DFT results

Within r2SCAN, an O atom (bonded to 3 Ga and 1 Zn; to 3 Ga without the defect; 3.06 Å from the defect) at an O vacancy holding two H (charge 0; as two H on metals; the missing O was bonded to 2 Ga and 1 Zn; nearest metals Ga at 1.8 Å, Ga at 1.9 Å, Zn at 2.4 Å, Zn at 2.6 Å and Ga at 3.4 Å) in amorphous Ga-Zn oxide (Ga:Zn = 1:1) (remark: not checked against measurements; a learned potential made the glass; includes a lasting rearrangement of the glass; with the core hole its sign may differ) is found to have an initial-state O 1s binding-energy shift (relative to its element's mean in the defect-free film) of 0.66 eV and an initial-state O 1s binding-energy shift (relative to the same atom without the defect) of 0.57 eV.